Simulation summary

## LaSc2Rh [P4/mmm]
DFT-r2SCAN results
rhodium 4d occupation number per atom: 8.4
EF-referenced center of mass of the occupied Rh 4d partial DOS: -3.00 eV